Simulation summary

Q: What does G0W0@r²SCAN (with r²SCAN's spin-orbit coupling added) give for WMgSr2O6 (P21/c, no. 14)?
A: The minimum vertical band gap from one-shot GW with spin-orbit coupling is 5.09 eV and the calculated E_g,dir − E_g (G0W0+SOC) is 0.00 eV.